compound, symmetry, system, theory, remark, result
unsupported (001) nanosheet comprising 6 cationic layers of m-ZrO2 (P21/c), -, with 1 H2O taken up on each face per 27 Å² cell, PBEsol on r2SCAN+rVV10 geometries, not checked against measurements, "relative energy (references: bulk monoclinic P21/c and free H2O, 0 K) 105.7 meV per cation"
unsupported (100) nanosheet comprising 6 cationic layers of antipolar Pbca-HfO2, -, "indexed on a 10.0 × 5.2 × 5.0 Å cell, with 2 NH3 taken up on each face per 26 Å² cell", r2SCAN+rVV10, not checked against measurements, "surface energy (mean of both faces, relative to the crystal and free NH3 at 0 K) 0.75 J/m^2; relative energy (references: bulk monoclinic P21/c and free NH3, 0 K) 228.2 meV per cation; polymorph energy of the bulk from which the slab was cut, measured from the monoclinic (P21/c) bulk 24.0 meV per cation; average adsorption energy E_ads per NH3 molecule, referenced to the clean slab (negative if favourable) -1.333 eV"
amorphous ternary oxide containing indium and zinc in a mole ratio of 1 to 1, -, "H atom (neighbours In at 1.95 Å (which has 4 O), In at 1.96 Å (5 O); nearest O at 2.40 and 2.50 Å) at interstitial H (charge -1; as H on metal; nearest metals In at 2.0 Å, In at 2.0 Å, Zn at 2.8 Å, In at 2.9 Å and In at 3.8 Å)", r²SCAN, "such values missed their lab check, which had only other elements; a learned potential made the glass; usually not the lowest form at this charge; the sign means little, as η is near 1", C_Q (e²qQ/h) of ²H -0.030 MHz; asymmetry parameter η of the electric field gradient tensor 0.95
splitting of the silicon model compound Si(SiH3)2(OH)-SiH3 at the Si-Si bond by the OH⁻ anion in water, -, "1 further explicit water, etchant at 1 mol/L, associative path", r2SCAN-D4/SMD//B3LYP-D4, "this method missed its lab check; with so few waters the separated reactants lie too high, so the etchant seems too reactive", Gibbs free energy barrier at 25 °C (largest rise from the reactants or any preceding minimum) 62.4 kJ/mol; log10 of the per-bond transition state theory rate in s⁻¹ at 25 °C in 1 M etchant 1.9
gas-phase dissociative electron attachment e⁻ + AlH2Me → AlHMe⁻ + H, -, -, B2GP-PLYP-D3(BJ)//ωB97X-D3(BJ), not checked against measurements, thermochemical onset at 0 K 2.71 eV
bixbyite indium oxide, -, "S incorporated on the O sublattice, charge 0", r²SCAN, such values missed their lab check, "O 1s binding energy shift from the defect-free crystal in the initial-state approximation, for one atom 3.4 Å from the defect centre (lower value of 2 site types at this distance) -0.03 eV; O 1s BE(defective) − BE(pristine), initial state only, single atom, higher-valued of 2 kinds of site at 3.4 Å from the defect centre 0.05 eV; O 1s core-electron binding energy shift ΔCEBE referenced to defect-free bulk (initial-state model, mean of 2 atoms at a distance of 3.6 Å from the defect centre) 0.05 eV; ΔEB(O 1s) w.r.t. perfect bulk (initial-state approx., 1 atom, 4.3 Å from defect center) 0.21 eV; ΔEB(O 1s) w.r.t. perfect bulk (initial-state approx., 1 atom, 4.4 Å from defect center) 0.18 eV; ΔEB(O 1s) w.r.t. perfect bulk (initial-state approx., 1 atom, 4.5 Å from defect center) 0.20 eV"
amorphous In-Ga-Zn oxide (In:Ga:Zn = 3:2:1), -, "In atom (bonded to 6 O at 2.08 to 2.45 Å), defect-free, quenched sample 1", r²SCAN, "such values missed their lab check, which had only other elements; a learned potential made the glass", C_Q (e²qQ/h) of ¹¹⁵In 119 MHz; asymmetry parameter η of the electric field gradient tensor 0.42
bare Mo(110) surface, -, "intact adsorbed SiH3(NiPr2), coverage 0.89 per nm²", r2SCAN on r2SCAN+rVV10 geometries, "at best metastable, as a reacted form is lower", Φ_(surface+adsorbate) 3.52 eV
F-terminated α-Al2O3(0001) (15.3 F/nm²), -, "reaction Al* + F* + Hhfac(g) → Al(hfac)* + HF(g) at a top Al atom (originally bonded to 3 O and 3 F), 1.37 nm² cell", RPBE//r2SCAN+rVV10, not checked against measurements; a state may be metastable, reaction energy of ligand uptake 2.75 eV
"amorphous multicomponent oxide with In, Ga and Zn cations in a mole ratio of 2:2:1", -, "O atom (bonded to 3 Ga at 1.87 to 1.93 Å), defect-free, quenched sample 8", LAK on r2SCAN geometries, such values missed their lab check; a learned potential made the glass, NQCC C_Q for ¹⁷O 5.56 MHz
C2H5(ads) → C2H4(ads) + H(ads) on Si-terminated TaSi2(10-12), -, -, optB88-vdW//rev-vdW-DF2, the same calculation in rev-vdW-DF2 missed its lab check, forward activation barrier from the adsorbed reactant 1.19 eV
diamond cubic silicon, -, "Sn-N pair (Sn_Si–N_i), charge +1, Cs symmetry, local vibrational mode: the highest of 3", r²SCAN, the structure may be metastable in r2SCAN, mode kinetic energy fraction on the defect N 0.79; fractional contribution to the mode kinetic energy from a Si neighbour 1.71 Å away from the N of the defect 0.12; fractional contribution to the mode kinetic energy from a Si neighbour 1.76 Å away from the N of the defect 0.05; fractional contribution to the mode kinetic energy from a Si neighbour 1.75 Å away from the N of the defect 0.04; tilt of the defect N atom's oscillation direction away from ⟨111⟩ 2 degrees
ScRhSi, Pnma, axes b < a < c, r²SCAN, -, unit-cell parameter a 6.516 angstrom; unit-cell parameter b 4.061 angstrom; c 7.213 angstrom
low-density a-InGaZnO4 (ρ = 5.24 g/cm³), -, "O atom (bonded to 1 In, 1 Ga and 1 Zn; 3.00 Å from the defect) at an O vacancy (charge +2; the missing O was bonded to 1 In, 1 Ga and 1 Zn; nearest metals Zn at 2.2 Å, Ga at 3.0 Å, Zn at 3.4 Å, In at 3.4 Å and Zn at 3.4 Å)", HSE06 on r2SCAN geometries, such values missed their lab check; a learned potential made the glass; the structure isn't a minimum in HSE06; includes a lasting rearrangement of the glass, NQCC C_Q for ¹⁷O 6.43 MHz
ZnEt2 adsorbed on bare β-Ga2O3(010), -, "coverage 0.73 per nm², intact", rev-vdW-DF2//r2SCAN+rVV10, "not checked against measurements; the surface is metastable, as it has a lower form; at best metastable, as a reacted form is lower in r2SCAN+rVV10", Ead (negative values indicate attraction to the surface) -1.78 eV
gas-phase reaction CoCl(CO)4 → Co(CO)4 + Cl, -, -, a collision-limit estimate on r2SCAN-D4//PBE0-D3(BJ), not checked against measurements; a ground state's spin is unsure, log₁₀ of the upper-bound high-pressure-limit rate coefficient in s⁻¹ at 200 °C -9.8; log₁₀ of the upper-bound high-pressure-limit rate coefficient in s⁻¹ at 300 °C -5.1; log₁₀ of the upper-bound high-pressure-limit rate coefficient in s⁻¹ at 400 °C -1.8